First-principles data

GGA-PBEsol gives Pb2ZrSnO6 (P4/mmm) an effective mass of electrons of 0.28 m₀.
GGA-PBE predicts that MgSe (magnesium selenide) (P6<sub>3</sub>mc) has a static dielectric constant ε<sub>0</sub> of 7.
r2SCAN meta-GGA predicts that AlGaInAs<sub>3</sub> (P3m1) has a cell volume per atom of 25 Å^3/atom.
r2SCAN meta-GGA gives TiHfPb<sub>2</sub>O<sub>6</sub> (P4mm) a hole effective mass (harmonic mean over directions) of 0.551 m₀ and an energy relative to the Imm2 phase of -7.71 meV atom⁻¹.
PET-OMat-S (machine-learned potential) predicts that a sheet of In<sub>2</sub>SeS (isotropic in-plane strain of -1.2%) has a strain-induced change in total energy of 2.151 meV atom⁻¹ and an average in-plane stress σ<sub>2D</sub> (+ tensile, − compressive) of -0.839 N/m.
GGA-PBEsol gives WTiC (R3m) (remark: doubtful: it includes the strain energy of another functional's geometry) a heat of formation of -0.4 eV/atom.
optB88-vdW predicts that RuCo3Si4 (R3) (remark: doubtful: it includes the strain energy of another functional's geometry) has a heat of formation of -0.5 eV/atom.
r2SCAN meta-GGA gives AlSc<sub>2</sub>Y<sub>3</sub>N<sub>6</sub> (P3m1) a heat of formation of -1.9 eV/atom.